Calculated properties

| Compound | Symmetry | System | Functional | Remark | Result |
|---|---|---|---|---|---|
| NiAl | Pm-3m | randomly placed Hf atoms on Al sites, 11.8 per 100 lattice sites, or 24% of the Al sites | DFT (PBEsol) | not fully relaxed | closest Hf···Hf contact 2.93 Å; closest Hf···Al contact 2.81 Å; closest Hf···Ni contact 2.47 Å; closest Al···Al contact 2.72 Å; closest Al···Ni contact 2.28 Å; closest Ni···Ni contact 2.48 Å |
| HfO2(-111) (monoclinic, fluorinated, 18.3 F/nm²) | - | one impact of a neutral 25 eV Cl atom, incident along the normal, aimed at a point 0.1 Å from the highest Hf atom, on a line that passes 0.54 Å from F 1.8 Å above the top and 0.10 Å from Hf at the top, slab at 0 K | RPBE on r2SCAN geometries | not checked against measurements; one trajectory, not a mean | post-impact energy change, relaxed slab holding the Cl plus departed species at rest, referenced to the pristine slab plus free projectile 2.92 eV |
| O interstitial adjacent to the Ga-terminated GaAs(001)/Al2O3 interface | - | 8.1 Å into the GaAs from interface 2, the lower cation-terminated (001) face of GaAs against Al2O3, bonded to 1 As + 1 Ga at charge 0, bonded to 4 Ga at charge -2 | HISS | one site in one model; the same calculation in HSE06 missed its lab check | 0/-2 CTL relative to the GaAs VBM 1.51 eV |
| SiO2 (silicon dioxide) | #136 | brittle cleavage parallel to the (100) crystallographic plane, rutile-type structure, cut between atomic planes 0.47 Å apart, with O outermost on both sides | r2SCAN meta-GGA | on a k-mesh that may miss the band edges | calculated Eg with the two halves rigidly pulled apart by 0.15 Å 6.35 eV; calculated Eg with the two halves rigidly pulled apart by 0.3 Å 6.12 eV; calculated Eg with the two halves rigidly pulled apart by 0.45 Å 5.85 eV; calculated Eg with the two halves rigidly pulled apart by 0.6 Å 5.57 eV; calculated Eg with the two halves rigidly pulled apart by 0.8 Å 5.23 eV; calculated Eg with the two halves rigidly pulled apart by 1.05 Å 4.87 eV |
| the aqueous conversion of [Cu(H2P2O7)(H2O)2]⁻ (distorted T-shaped, singlet, ligand bound by 1 phosphoryl O, protonated at phosphoryl O ×2) to [Cu(H2P2O7)(H2O)]⁻ (T-shaped, singlet, ligand bound by 2 phosphoryl O, protonated at phosphoryl O ×2) | - | balanced by liquid water; ligand, in any protonation state: pyrophosphate | LC-ωPBE-D3(BJ)/SMD//B3LYP-D4 with no outer waters | not checked against measurements | ΔG⦵ at 25 °C -10.0 kJ/mol |
| gaseous W(CF3)F5 | - | name: pentafluoro(trifluoromethyl)tungsten | binary-encounter-Bethe (BEB) theory on G0W0 levels//ωB97X-D3(BJ) | not checked against measurements | electron-impact total ionization cross section (TICS) at 200 eV 13.5 Å²; electron-impact total ionization cross section (TICS) at 500 eV 9.09 Å²; electron-impact total ionization cross section (TICS) at 1000 eV 5.83 Å² |
| bixbyite indium(III) oxide | - | Sn–N defect pair (Sn_In–N_O), in its lowest form at each charge | DD-r2SCAN | not checked against measurements | relaxation volume in charge state +1 with the Fermi level at the valence band maximum 0.4 Å³; relaxation volume ΔV_rel of the +1 charge state, Fermi energy at the conduction band edge 6.1 Å³ |
| F on O's site in amorphous InGaZnO4 (cooled at 3 K/ps) | - | at an O site originally bonded to Ga at 1.89 Å, Ga at 1.89 Å, Ga at 1.92 Å, Fermi level at the conduction band minimum, against ½F2 and ½O2 | DD-PBE0 | a learned potential made the glass; not checked against measurements; one site in one model; includes a lasting rearrangement of the glass | energy of formation for charge state +1 -0.93 eV |
| a-Ga2O3 | - | O atom (bonded to 3 Ga at 1.81 to 2.00 Å), defect-free, quenched sample 5 | HSE06 on r2SCAN geometries | such values missed their lab check; a learned potential made the glass | electric quadrupole coupling constant C_Q of the O-17 nucleus 5.47 MHz |
| borophosphosilicate glass (BPSG) with 3 B and 2 P atoms per 14 Si atoms (Si28B6P4O75 cell) | - | reaction B-O + CH3OH → B-OCH3 + H-O of one molecule with one B-O bond, at one 1.35 Å bond picked as typical, with the attacked B bonded to 3 O, and the leaving O to 1 B and 1 Si at an angle of 149° to the bond | r2SCAN+rVV10 | the glass is a bond-switching model; the attacked bond doesn't fully break | calculated Eg (Γ point, TS) 5.77 eV; calculated Eg(Γ) of the product cell 5.31 eV |
| Mo(110) (clean) | - | band of the antisymmetric Mo-N stretch of NH2 bonded to two Mo (one mode per cell) at the reacting site before the step NH2* → NH* + H* (earlier: NH2 is adsorbed alone), 1.1 nm² cell | rev-vdW-DF2 | such values missed their lab check in r2SCAN+rVV10 | ω_harm 330 cm^-1 |
| GaN (gallium(III) nitride) | - | vacancy–Sc defect pair (V_Ga–Sc_Ga), charge -1, spin 1, about Cs symmetry, nucleus: Ga with 4 N at 1.92 to 1.96 Å, 1.92 Å from the atom with the most spin, mean of 2 alike | r2SCAN on HSE06 geometries | the isotropic part lacks core polarization; in a test radical the isotropic part was over 25% off the all-electron value | isotropic hf interaction constant a of ⁶⁹Ga -51.7 MHz; anisotropic part (A∥ − a_iso)/2 of the ⁶⁹Ga hyperfine interaction 0.48 MHz |
| Ru(0001), with a quarter layer of O in hcp hollows (2×2) | - | band of the symmetric C-H stretch of CH3 bonded to Al (one mode per cell) at the reacting site after the step AlMe3 → AlMe2* + Me*, 1.0 nm² cell | r2SCAN+rVV10 | the product may have lower forms | d_avg of the bonds involved in the stretching mode 1.095 Å; Cartesian harmonic force constant k coupling the two atoms along their bond 29.9 eV/Å² |
| GeS2 (amorphous) | - | reaction Ge-S + NH3 → Ge-NH2 + H-S of one molecule with one Ge-S bond, lowest found in a search over such bonds | PBE0-D3(BJ) on r2SCAN+rVV10 geometries | barely checked against measurements; a learned potential made the glass; probably about 0.2 eV too low, to judge by coupled cluster on molecules; the attacked bond doesn't fully break | saddle-point energy (isolated molecule + pristine glass taken as zero) -0.28 eV |
| 4H-SiC | P63mc | Ti on Si's site next to a vacancy of C, 4H polytype, charge +2, on the C site with 4 Si at 1.88 to 1.90 Å and the Si site with 4 C at 1.88 to 1.89 Å, atom: Ti with 3 C at 1.99 to 2.04 Å, part of the defect | r2SCAN ΔSCF | such values missed their lab check, which had only other elements | ΔEB(Ti 2p) relative to Ti_Si (q = 0) 1.33 eV; initial-state Ti 2p binding-energy shift with respect to the Ti_Si defect with charge 0 1.66 eV; final-state contribution to the Ti 2p core-level shift relative to Ti on the Si site in charge state 0 -0.33 eV |
| the reaction CH3OH* → CH3O* + H* on Ir(211) precovered with 9.1 CO per nm² | - | 1.09 nm² cell | RPBE//rev-vdW-DF2 | any barrier to entering the layer is left out | apparent activation barrier, referenced to the gas-phase reactant 1.45 eV |